Computed values

Within r2SCAN+rVV10, the 180° domain wall on (110) in polar orthorhombic (Pca21) Hf0.5Zr0.5O2 (with the tetragonal pattern reversed and the polar layers in register, cations ordered in planes that alternate along a) (remark: not checked against measurements) is found to have a domain wall formation energy per unit area of 146.1 mJ/m², a collective domain-wall motion barrier (one step, O crossing the cation plane) of 63.9 mJ/m², a wall polarization change ΔP, with oxygen crossing the cation layer of 134.2 μC/cm2 and an expansion normal to the domain wall of -7 pm.
Within PBEsol, a 180° ferroelectric domain wall lying in the (11-20) plane of wurtzite GaN ((11-20) armchair IDB, ε_xx = ε_yy = -1% with z ∥ c) (remark: not checked against measurements) is found to have a domain wall formation energy per unit area of 395.2 mJ/m², an activation energy per unit area for moving the entire domain wall one step of 329.5 mJ/m² and a ΔP (across the wall) of 275.6 μC/cm2.
the 180° domain wall on (010) in polar orthorhombic (Pca21) HfO2 (with the tetragonal pattern reversed and the polar layers shifted by half a cell, at -3% biaxial strain across the polar axis) was studied in PBEsol (remark: not checked against measurements), where its domain wall formation energy per unit area equals 287.1 mJ/m², its energy barrier for collective wall migration by one step (O remains in its cation tetrahedron) equals 384.3 mJ/m² and its polarization step across the wall, oxygen staying in its cation tetrahedron equals 127.2 μC/cm2.
Within r2SCAN, the 180° domain wall on (010) in polar orthorhombic (Pca21) ZrO2 (with the tetragonal pattern reversed and the polar layers shifted by half a cell, strained across the polar axis by 0% along a and -3% along b) (remark: not checked against measurements) is found to have a domain wall formation energy per unit area of 285.9 mJ/m², an energy barrier for collective wall migration by one step (O remains in its cation tetrahedron) of 423.0 mJ/m² and a polarization step across the wall, oxygen staying in its cation tetrahedron of 116.6 μC/cm2.
the 180° domain wall on (21-30) in wurtzite AlN (an IDB* with a kink every 2½ cells, whose step moves those kinks, at -3% biaxial strain across the polar axis) was studied in r2SCAN+rVV10 (remark: not checked against measurements), where its domain wall formation energy per unit area equals 335.9 mJ/m², its activation energy per unit area for moving the entire domain wall one step equals 274.8 mJ/m², its E_c for barrierless motion of the whole domain wall (0 K) equals 34 MV/cm and its ΔP (across the wall) equals 299.5 μC/cm2.
Within LDA on r2SCAN+rVV10 geometries, a 180° ferroelectric domain wall lying in the (11-20) plane of wurtzite ZnSe ((11-20) armchair IDB, ε_xx = ε_yy = -3% with z ∥ c) (remark: not checked against measurements) is found to have a domain wall formation energy per unit area of 229 mJ/m² and an activation energy per unit area for moving the entire domain wall one step of 167.4 mJ/m².